Simulation summary

AB-type thermal ALD process for Ir on Ir(111) (A = Ir(C2H4)2Cp, B = (CH$_3$)$_3$CNH$_2$), doses: 10 Pa for 2 s then 100 Pa for 10 s, with 5 s purges | a mean-field microkinetic model on rev-vdW-DF2 (worse than guessing on published processes) (remark: this model missed its lab check; the model has no sink for the precursor's carbon, so any that stays limits growth; no growth of Ir, with solid C favoured; that may be false, as this functional puts deposition too far uphill) | net number of Ir atoms deposited per unit area per cycle at 100 °C: 0.00 atoms/nm² | net number of Ir atoms deposited per unit area per cycle at 200 °C: 0.00 atoms/nm² | net number of Ir atoms deposited per unit area per cycle at 300 °C: 0.00 atoms/nm² | net number of Ir atoms deposited per unit area per cycle at 400 °C: 0.00 atoms/nm²